First-principles data

Ti$_4$PtBi$_2$ in I4/mcm; r2SCAN; DOS at E$_F$: 0.54 per eV per atom